a free-standing (001) film of 8 cation layers cut from tetragonal (P42/nmc) Hf0.5Zr0.5O2, indexed on a 3.6 × 3.6 × 5.2 Å cell, Hf and Zr in alternate planes, with 2 × (O replaced by 2 F) on each face per 26 Å² cell by r2SCAN+rVV10 (remark: not checked against measurements; it may have no barrier to the lower form; only metastable) => layer-averaged cation Bader charge (cation layer 7, numbered from the side with the higher vacuum level) 2.69 e, layer-averaged cation Bader charge (cation layer 8, numbered from the side with the higher vacuum level) 2.71 e